YNiPt (space group P6̄2m) by DFT (r2SCAN) => average QTAIM atomic volume of Y 14.3 Å^3, average QTAIM atomic volume of Ni 15.1 Å^3, average QTAIM atomic volume of Pt 22.9 Å^3
La₃IrGa (space group P1̄) by DFT (r2SCAN) => average QTAIM atomic volume of La 27.1 Å^3, average QTAIM atomic volume of Ir 30.8 Å^3, average QTAIM atomic volume of Ga 34.0 Å^3